Computed values

Task: estimate the WC result for LiBeAs [P4/nmm] (+2% uniaxial strain along [100], other dimensions held).
Answer: effective mass of electrons 0.30 m_e